{"formula": "Si replacing Hf near the interface of (100)-oriented orthorhombic Hf0.5Zr0.5O2 on amorphous SiO2", "case": "at a depth of 4.5 Å inside the orthorhombic Hf0.5Zr0.5O2, measured from interface 1, with 7 O nearest neighbours", "xc": "HISS", "remark": "one site in one model; the same calculation in HSE06 missed its lab check", "thermodynamic transition level (0/-2) with respect to the valence band maximum of orthorhombic Hf0.5Zr0.5O2 [eV]": 5.81}